Simulation summary

| compound | symmetry | method | formation energy [eV/atom] |
|---|---|---|---|
| hexagonal PrRuRh$_{2}$B$_{2}$ | P6$_{2}$22 | r2SCAN+rVV10 | -0.6 |
| monoclinic Tl$_{2}$I$_{3}$O$_{3}$ | Cm | r2SCAN+rVV10 | -0.5 |